[ωB97X-D3(BJ)] the gas-phase ligand exchange PtCl2(CO)2 + GeH4 → PtHCl(CO)2 + GeH3Cl: length of the reacting Pt–Cl bond in the first reactant = 2.28 Å, first-reactant Mayer bond order for the Pt–Cl bond that undergoes reaction = 0.81, atomic charge of Pt in the first reactant from Hirshfeld population analysis = 0.33 e, second reactant's reacting Ge–H bond length = 1.53 Å, BO_Mayer(Ge–H) of the reacting bond in reactant 2 = 0.96, Ge Hirshfeld charge (reactant 2) = 0.24 e